Calculated properties

PdPt3P2Te6 [C2/m]
functional: MACE-MPA-0 (machine-learned potential)
E_f: -0.3 eV/atom